{"compound": "Li₁₀Zn₈N₉", "space_group": "P31m", "method": "DFT (r2SCAN)", "shear modulus G [GPa]": 89, "Young's modulus [GPa]": 215}
{"compound": "ZnPtSe2", "space_group": "P42/mmc", "system": "(001) surface", "method": "the study of adsorption in HSE06+D4 (starting from r2SCAN+rVV10's structures)", "HSE06-D4 Ead of O [eV]": 2.20, "HSE06-D4 Ead of S [eV]": 0.55, "E_ads(O) − E_ads(S) (HSE06+D4) [eV]": 1.65}